With RPBE, we obtain for Si at the coincidence interface between Ru(0001) and β-Si3N4(0001) (one solute atom per 1.58 nm², matched at 25:3 surface cells, rotated by 30°, Si3N4 strained by 2.6% and 2.6%) (remark: the same calculation in r2SCAN missed its lab check; an idealized interface, with no sites tried inside the Si3N4; includes a transfer of charge that parted faces wouldn't have) a change in Griffith work of interfacial separation per solute atom (Rice-Wang, negative if embrittling), solute on the Si3N4 fracture surface of 1.54 eV.
With r2SCAN, we obtain for C at the coincidence-site interface joining Rh(111) to TiN(001) (one solute atom per 1.00 nm², matched at 16:11 surface cells, rotated by 4.3°, TiN strained by 2.4% and -0.8%) (remark: this method missed its lab check; an idealized interface, with no sites tried inside the TiN; the host has moments that may be an artifact) a change in ideal work of separation per segregant atom, Rice-Wang thermodynamic model, segregant on the Rh fracture surface (negative if embrittling) of -0.26 eV and a change in work of separation per unit area (solute on the Rh fracture surface) of -0.04 J m-2.
Calculations on Sn in the Σ5 (001) twist grain boundary of BCC Mo (one solute atom per 0.99 nm²) with PBEsol (remark: only its sign in r2SCAN was checked against measurements) yield a change in Griffith work of interfacial separation per solute atom (Rice-Wang, negative if embrittling), solute at the energetically preferred site on either fracture surface of -2.00 eV.
With PBEsol, we obtain for P substituting for Ti at the (011) twin boundary in C54 TiSi2 (one solute atom per 1.13 nm², with a the shortest axis and c the longest) (remark: not checked against measurements; the fracture surfaces are metastable) a change in Griffith work of interfacial separation per solute atom (Rice-Wang, negative if embrittling), solute at the energetically preferred site on either fracture surface of -2.64 eV.
With RPBE, we obtain for N at the coincidence interface of Cu(111) with O-terminated α-quartz SiO2(0001) (one solute atom per 0.66 nm², matched at 4:1 surface cells, rotated by 0°, SiO2 strained by 2.8% and 2.8%) (remark: the same calculation in r2SCAN missed its lab check; an idealized interface, with no sites tried inside the SiO2; the conductor would break within itself first; the bare oxygen-rich face may have a lower form) a change in ideal work of separation per segregant atom, Rice-Wang thermodynamic model, segregant on the Cu fracture surface (negative if embrittling) of -0.99 eV.
Calculations on As substituting for Si at the coincidence interface of C54 TiSi2(001) with Ta-terminated WC-type TaN(0001) (one solute atom per 1.38 nm², matched at 7:19 surface cells, rotated by 4.2°, TaN strained by -1.2% and -1.8%, with a the shortest axis and c the longest) with RPBE (remark: the same calculation in r2SCAN missed its lab check; an idealized interface, with no sites tried inside the TaN; the conductor would break within itself first) yield a change in Griffith work of interfacial separation per solute atom (Rice-Wang, negative if embrittling), solute on the TiSi2 fracture surface of -0.51 eV.
Calculations on phosphorus atom replacing ruthenium at the Σ3 [1-10](111) symmetric tilt grain boundary in RuAl of CsCl type (one solute atom per 0.62 nm²) with PBEsol (remark: not checked against measurements; the fracture surfaces are metastable) yield a change in Griffith work of interfacial separation per solute atom (Rice-Wang, negative if embrittling), solute at the energetically preferred site on either fracture surface of -1.57 eV.
With PBEsol, we obtain for Cu substituting for Ru at the RuAl(110)/Si-terminated 3C-SiC(111) coincidence interface (one solute atom per 1.64 nm², matched at 13:20 surface cells, rotated by 16.1°, SiC strained by 0.8% and -1.3%) (remark: the same calculation in r2SCAN missed its lab check; an idealized interface, with no sites tried inside the SiC; includes a transfer of charge that parted faces wouldn't have) a change in Griffith work of interfacial separation per solute atom (Rice-Wang, negative if embrittling), solute on the SiC fracture surface of 1.12 eV.
With PBEsol, we obtain for interstitial N at a Σ5 (210)[001] symmetric tilt grain boundary in C1-structured NiSi2 (one solute atom per 1.30 nm²) (remark: not checked against measurements; the cut leaves faces that lie above the crystal's plain ones) a free-surface minus interface segregation energy per solute atom (Rice-Wang, negative = embrittling), with the solute at its as-cleaved surface site of 0.05 eV.
Calculations on Ru at the coincidence interface of Ir(111) with O-terminated α-quartz SiO2(0001) (one solute atom per 0.83 nm², matched at 13:4 surface cells, rotated by 13.9°, SiO2 strained by -0.4% and -0.4%) with r2SCAN (remark: this method missed its lab check; an idealized interface, with no sites tried inside the SiO2; the partner has distorted; the fracture surfaces are metastable; the bare oxygen-rich face may have a lower form) yield a change in ideal work of separation per segregant atom, Rice-Wang thermodynamic model, segregant on the Ir fracture surface (negative if embrittling) of 0.28 eV and a change in work of separation per unit area (solute on the Ir fracture surface) of 0.05 J m-2.
With PBEsol, we obtain for magnesium atom replacing aluminum at the Σ3 [1-10](112) symmetric tilt grain boundary in NiAl of CsCl type (one solute atom per 0.80 nm²) (remark: not checked against measurements) a change in Griffith work of interfacial separation per solute atom (Rice-Wang, negative if embrittling), solute at the energetically preferred site on either fracture surface of -0.71 eV.
Calculations on Cu substituting for Ir at the Σ5 (310)[001] symmetric tilt grain boundary in CsCl-type IrAl (one solute atom per 0.85 nm²) with PBEsol (remark: not checked against measurements) yield a free-surface minus interface segregation energy per solute atom (Rice-Wang, negative = embrittling), with the solute at its as-cleaved surface site of -0.16 eV.
Calculations on Ir (fcc) sigma-3 (111)[1-10] symmetric tilt grain boundary containing H (one solute atom per 0.77 nm²) with r2SCAN (remark: only its sign was checked against measurements) yield a change in Griffith work of interfacial separation per solute atom (Rice-Wang, negative if embrittling), solute at the energetically preferred site on either fracture surface of -1.62 eV and a change in ideal work of separation per area, solute in its most stable free-surface site on either side of -0.34 J m-2.
With RPBE, we obtain for Pd at the coincidence interface of Cu(111) with Ti-terminated TiN(111) (one solute atom per 0.66 nm², matched at 4:3 surface cells, rotated by 30°, TiN strained by -2.4% and -2.4%) (remark: the same calculation in r2SCAN missed its lab check; an idealized interface, with no sites tried inside the TiN; the conductor would break within itself first) a change in Griffith work of interfacial separation per solute atom (Rice-Wang, negative if embrittling), solute on the TiN fracture surface of -0.25 eV.
Calculations on ruthenium segregated at the Cu(111)∥C-terminated 3C-SiC(-1-1-1) coincidence interface (one solute atom per 0.72 nm², matched at 13:9 surface cells, rotated by 13.9°, SiC strained by -1.4% and -1.4%) with RPBE (remark: the same calculation in r2SCAN missed its lab check; an idealized interface, with no sites tried inside the SiC) yield a change in ideal work of separation per segregant atom, Rice-Wang thermodynamic model, segregant on the Cu fracture surface (negative if embrittling) of 0.30 eV.
Calculations on Al at the Σ13 (510)[001] symmetric tilt grain boundary in fcc Cu (one solute atom per 0.98 nm²) with PBEsol (remark: only its sign in r2SCAN was checked against measurements) yield a change in Griffith work of interfacial separation per solute atom (Rice-Wang, negative if embrittling), solute at the energetically preferred site on either fracture surface of 0.14 eV.